Calculated properties

r²SCAN+rVV10 run on amorphous-phase GeSe₂, reaction Se-Se + HCl → Se-Cl + H-Se of one molecule with one Se-Se bond, at one 2.34 Å bond picked for a low transition state and for a low product, with the attacked Se bonded to 1 Se and 1 Ge, and the leaving Se to 1 Se and 1 Ge at an angle of 101° to the bond, before the molecule comes (remark: a learned potential made the glass) finished: Bader charge of the attacked Se = -0.24 e, Bader charge of the leaving Se = -0.21 e